Calculated properties

Compound, Symmetry, System, Method, Remark, Result
Y9Sn3PTe5, C2, far pair, PBEsol, -, density of states within about 0.4 eV of the Fermi level 0.292 states/eV per atom
CaNbIr2Al, F222, -, PBEsol+SOC, -, density of states within about 0.4 eV of the Fermi level 0.683 states/eV per atom
Ag1 Pt1 Rh1, P4/nmm, "Cu dopant on an Ag site, 12.5% Cu doping", r2SCAN, -, lattice constant a 2.751 Å; lattice constant c 11.99 Å; mean distance from the doped site to its 12 nearest neighbours 2.822 Å; change in volume per atom -1.251 %
Al1 Ga1 N1 P1, P3m1, "neutral vacant N site, relative to the pure elements, supercell of 36 atoms", LDA, doubtful: it includes the strain energy of another functional's geometry, defect formation energy 2.96 eV
Ba1 O8 P2 Se1, C2/m, -, HSE06, -, calculated band gap 4.40 eV
alpha-gallium dibromide (001), -, slab thickness = 15.0 Å, HSEsol, -, calculated smallest direct gap 4.122 eV
Al3 As1 In1 P3 (010), Cm, slab thickness = 9.9 Å, r2SCAN, -, electron affinity 4.37 eV
Ag3 Sn1, -, "(0001)-cut slab, thickness ≈ 7 Å, In substituted for the outermost Sn", r²SCAN+rVV10, doubtful, density of states within about 0.2 eV of the Fermi level 0.503 states/eV per atom
PdPtNi2Ge2, P4mm, "Cu substituting for Pd, 1 in 4", r²SCAN+SOC, -, density of states within about 0.4 eV of the Fermi level 0.281 states/eV per atom
Ag1 Pd2 Se4, I4₁/amd, -, v2-sregTM, -, density of states within about 0.4 eV of the Fermi level 0.488 states/eV per atom
Au2 In1 Y1, P6₃/mmc, -, MACE-MPA-0 (machine-learned potential), -, lowest optical phonon at the zone centre (negative if imaginary) 37.77 cm⁻¹
Hf1 Se1 Ta1, P4/nmm, "atomically thin sheet, 3 ML", r²SCAN+rVV10, -, density of states within about 0.2 eV of the Fermi level 0.559 states/eV per atom